DFT results

## CaZnAsCl, S substituting for Cl in a sheet, 1 in 8
r2SCAN results
remark: doubtful
WF: 5.19 eV

## Au7Sb3 (space group C2/m)
HSE06 results
density of states N(E) averaged over approximately EF ± 0.4 eV: 0.307 states/eV per atom

## SrAu3Si2 (space group P-1), substitutional Sn impurity at the Si site (SnSi) (6-fold site), on 1 of 8 sublattice sites
BLYP results
remark: doubtful: it includes the strain energy of another functional's geometry
energy of substitution: -0.14 eV

## LiCd2InTe4 (space group I-42m), substitutional Sn impurity at the In site (SnIn), on 1 of 4 sublattice sites
PET-OMat-S (machine-learned potential) results
energy of substitution: 0.80 eV

## InBi4Se7 (space group P-3m1)
LDA results
density of states N(E) averaged over approximately EF ± 0.4 eV: 0.240 states/eV per atom

## MgYCuP2 (space group P3m1)
rMS-RPBEl results
remark: doubtful: it includes the strain energy of another functional's geometry
heat of formation: -0.93 eV/atom

## AgCd2GaSe4 (space group I-42m), (100) surface, 6.0 Å film
LDA results
remark: doubtful: it includes the strain energy of another functional's geometry
surface energy σ: 0.73 J m-2

## Zr3MoC2N2 (space group P1), neutral C monovacancy (VC) (next to 1 Mo and 5 Zr), 32-atom simulation cell
HSE06 results
density of states N(E) averaged over approximately EF ± 0.4 eV: 0.276 states/eV per atom

## (11-20) Hf2TiSiC4 surface (space group P3m1), 6.8 Å slab
vdW-DF3-opt1 results
remark: doubtful: it includes the strain energy of another functional's geometry
surface energy σ: 1.83 J m-2

## TiRuRhZn, (110) slab, ca. 9 Å thick, outermost rhodium exchanged for iridium
HISS+SOC results
calculated E_gap: 0.00 eV

## Ag2CdSnS2Se2 (space group C2), neutral Sn interstitial, 32-atom cell
PBEsol results
calculated largest eigenvalue gap in the neighborhood of the Fermi level: 0.382 eV
calculated gap between the highest occupied and lowest unoccupied levels: 0.382 eV

## Au3Ag2In2 (space group C2/m)
r2SCAN results
remark: doubtful: it includes the strain energy of another functional's geometry
heat of formation: -0.10 eV/atom

## PbSO (space group P213)
WC results
remark: doubtful: the average over energy may be far from the value at the Fermi level itself, and can even change the other way
density of states N(E) averaged over approximately EF ± 0.4 eV: 0.598 states/eV per atom

## KCuH2 (space group C2/m), (110) surface, 4.2 Å film
HSE06 results
E_vac − E_VBM: 4.10 eV

## Mg2Cd3STe4 (space group Imm2)
r2SCAN results
hole conductivity effective mass (directional harmonic mean): 0.490 mₑ

## Nb7AlB6 (space group P-1), dopants close together
HSE12 results
density of states N(E) averaged over approximately EF ± 0.4 eV: 0.200 states/eV per atom